Simulation summary

Crystal & Space group & Theory & Remark & Directionally averaged hole effective mass (harmonic mean) [m_e] \\
\hline
monoclinic ScAl$_3$O$_6$ & #8 & GGA-PBE & - & 2.485 \\
cubic Pb$_2$SSe & #227 & GGA-PBE & doubtful: the gap is so narrow that the bands may be inverted & 0.105 \\